Simulation summary

crystal	system	functional	remark	result
the reaction CH3N* → CH3* + N* on Ir(111)	-	RPBE//rev-vdW-DF2	-	transition-state energy relative to the adsorbed reactant 1.82 eV
dissociation of adsorbed HF into adsorbed F and H on Ru(0001) with 9.8 preadsorbed O atoms per nm²	supercell area of 1.02 nm²	rev-vdW-DF2	this method missed its lab check on clean surfaces' barriers	transition-state energy relative to the adsorbed reactant 0.95 eV; Ea of the reverse step, with the products adsorbed apart as the reference 0.74 eV; TS energy vs. gas-phase reactant 0.49 eV
hydrogen loss from EtCp on Mo(110) (EtCp_ad → cyclo[C(CHCH3)CHCHCHCH]_ad + H_ad)	-	r²SCAN+rVV10//rev-vdW-DF2	the same calculation in rev-vdW-DF2 missed its lab check	transition-state energy relative to the adsorbed reactant 0.10 eV
the reaction CH3CH(CH3)NH2* → CH3CH(CH3)NH* + H* on Al-terminated θ-CuAl2(001)	-	optB88-vdW//rev-vdW-DF2	the same calculation in rev-vdW-DF2 missed its lab check	transition-state energy relative to the adsorbed reactant 0.86 eV; TS energy vs. gas-phase reactant -0.36 eV
the reaction CH2OH* → CHOH* + H* on Ru/Si-terminated CsCl-type RuSi(110)	-	rev-vdW-DF2	this method missed its lab check	transition-state energy relative to the adsorbed reactant 0.66 eV
reaction RhH(PF3)* → RhH* + PF3* on Si-terminated MnP-type RhSi(011) (axes b < a < c)	-	optB88-vdW//rev-vdW-DF2	the same calculation in rev-vdW-DF2 missed its lab check	transition-state energy relative to the adsorbed reactant 1.49 eV
reaction SiOC(CH3)(CHC(CH3)(O))* → acac* + Si* on Si-terminated CoSi2(111)	acac: acetylacetonate	r²SCAN+rVV10//rev-vdW-DF2	the same calculation in rev-vdW-DF2 missed its lab check	transition-state energy relative to the adsorbed reactant 1.28 eV
bond scission of adsorbed AlF2 that gives AlF* and F* on tungsten (110)	-	optB88-vdW//rev-vdW-DF2	the same calculation in rev-vdW-DF2 missed its lab check	transition-state energy relative to the adsorbed reactant 0.53 eV
the reaction W(CH3C(CH2)(CH3)N)((CH3)3CN)* → W((CH3)3CN)* + CH3C(CH2)(CH3)N* on Si-terminated tetragonal WSi2(112)	-	rev-vdW-DF2	this method missed its lab check; the saddle has no imaginary mode on a rigid slab	transition-state energy relative to the adsorbed reactant 1.70 eV
AlH2(N(CH3)3)(ads) → AlH2(ads) + N(CH3)3(ads) on RhAl(110) (Al/Rh-terminated)	-	RPBE//rev-vdW-DF2	-	transition-state energy relative to the adsorbed reactant 0.67 eV
the reaction CHC(C)OH* → CHC(C)O* + H* on Cu(111)	-	RPBE//rev-vdW-DF2	-	transition-state energy relative to the adsorbed reactant 1.73 eV
reaction Al(CH3CH(CH2)CH3)2(N(CH3)2)* → Al(CH3CH(CH2)CH3)2* + N(CH3)2* on Al/Sc-terminated Al3Sc(111)	-	RPBE//rev-vdW-DF2	-	transition-state energy relative to the adsorbed reactant 0.66 eV; TS energy vs. gas-phase reactant 0.61 eV
elementary step CHC(CH)OH* + * → CHCOH* + CH* on Ni(111)	-	r²SCAN+rVV10//rev-vdW-DF2	the same calculation in rev-vdW-DF2 missed its lab check; the barrier may be too low, as DFT didn't follow the whole path	transition-state energy relative to the adsorbed reactant 0.80 eV
formation of MoO(HCl)(NH)Cl3* from MoO(NH2)Cl4* on the Mo/N-terminated (001) surface of β-Mo2N	-	RPBE//rev-vdW-DF2	-	transition-state energy relative to the adsorbed reactant 1.79 eV
cleavage of chain-like *C6 into *CCCC and *C2 on the Al-terminated (110) facet of Al3Ta	chain-C6: a chain of bare carbon atoms	RPBE//rev-vdW-DF2	-	transition-state energy relative to the adsorbed reactant 1.42 eV
reaction Al(dmap)Cl* → Al(dmap)* + Cl* on Al/Ni-terminated NiAl(110)	dmap: 1-dimethylamino-2-propoxide	optB88-vdW//rev-vdW-DF2	the same calculation in rev-vdW-DF2 missed its lab check; the top lies below the separated reactants or products	transition-state energy relative to the adsorbed reactant 0.66 eV
reaction ring-C6* → chain-C6* on Si-terminated C54-TiSi2(111)	chain-C6: a chain of bare carbon atoms, ring-C6: a ring of bare carbon atoms	RPBE//rev-vdW-DF2	the surface itself rearranges	transition-state energy relative to the adsorbed reactant 1.09 eV
the reaction SiClCH2CHCH2* → CH2CHCH2* + SiCl* on Ni-terminated δ-Ni2Si(100) (axes b < a < c)	-	rev-vdW-DF2	this method missed its lab check; the surface itself rearranges	transition-state energy relative to the adsorbed reactant 0.70 eV
AlF3(a) → AlF2(a) + F(a) on IrAl(110)-Al/Ir	-	optB88-vdW//rev-vdW-DF2	the same calculation in rev-vdW-DF2 missed its lab check	transition-state energy relative to the adsorbed reactant 0.78 eV; TS energy vs. gas-phase reactant -1.52 eV
the reaction Ti(CH3CH(CH2)CH3)(CH3)Cl2* → Ti(CH3)Cl2* + CH3CH(CH2)CH3* on Al-terminated Al3Ti(110)	-	optB88-vdW//rev-vdW-DF2	the same calculation in rev-vdW-DF2 missed its lab check	transition-state energy relative to the adsorbed reactant 0.55 eV
elementary step *SiIOC(CH3)(CHC(CH3)(O)) → *acac + *SiI over PtSi(011) (Si-terminated, cell with b < a < c)	acac: acetylacetonate	RPBE//rev-vdW-DF2	a much lower path may exist	transition-state energy relative to the adsorbed reactant 1.51 eV
bond scission of adsorbed CH2CHCCH2 that gives CH2CCHCH* and H* on rhodium (111)	-	RPBE//rev-vdW-DF2	-	transition-state energy relative to the adsorbed reactant 0.59 eV
dissociation of adsorbed HfNF into adsorbed HfF and N on Hf/N-terminated HfN(100)	-	rev-vdW-DF2	this method missed its lab check; the saddle has no imaginary mode on a rigid slab; the program warned about an electronic state	transition-state energy relative to the adsorbed reactant 3.17 eV
the reaction MoOCl4* → MoOCl3* + Cl* on Si-terminated tetragonal MoSi2(112) precovered with 12.1 O per nm²	1.24 nm² cell	optB88-vdW//rev-vdW-DF2	the same calculation in rev-vdW-DF2 missed its lab check on clean surfaces' barriers; the surface itself rearranges; an adsorbed state may be short-lived; it may split as it lands; the layer has a lower arrangement that the search missed; may include a further rebuilding of the surface; the top lies below the separated reactants or products	transition-state energy relative to the adsorbed reactant 0.19 eV
loss of one Cl atom from adsorbed SiCl3CH3 to the surface, forming SiCl2CH3* and Cl*, on Si-terminated TaSi2(10-12)	-	r²SCAN+rVV10//rev-vdW-DF2	the same calculation in rev-vdW-DF2 missed its lab check	transition-state energy relative to the adsorbed reactant 0.66 eV; TS energy vs. gas-phase reactant 0.22 eV
reaction SiC* → C* + Si* on Al-terminated γ-TiAl(110)	-	RPBE//rev-vdW-DF2	-	transition-state energy relative to the adsorbed reactant 0.75 eV
the reaction NH3* → NH2* + H* on Co(0001)	-	optB88-vdW//rev-vdW-DF2	the same calculation in rev-vdW-DF2 missed its lab check	transition-state energy relative to the adsorbed reactant 1.20 eV; TS energy vs. gas-phase reactant 0.29 eV
the reaction SiCl3OC(CH3)(CHC(CH3)(O))* → SiCl2OC(CH3)(CHC(CH3)(O))* + Cl* on Si-terminated NiSi2(111)	-	RPBE//rev-vdW-DF2	a lower, chelated state may have been missed	transition-state energy relative to the adsorbed reactant 1.22 eV
the reaction AlCl2F* → AlClF* + Cl* on Al/Co-terminated CoAl(110)	-	r²SCAN+rVV10//rev-vdW-DF2	the same calculation in rev-vdW-DF2 missed its lab check; the slab's lower magnetic state isn't used	transition-state energy relative to the adsorbed reactant 0.09 eV; TS energy vs. gas-phase reactant -2.19 eV
reaction Sc(CH3NC(CH3)NCH2)* → Sc* + CH3NC(CH3)NCH2* on Sc/Si-terminated ScSi(010) (axes c < a < b)	-	r²SCAN+rVV10//rev-vdW-DF2	the same calculation in rev-vdW-DF2 missed its lab check; the program warned about an electronic state	transition-state energy relative to the adsorbed reactant 1.83 eV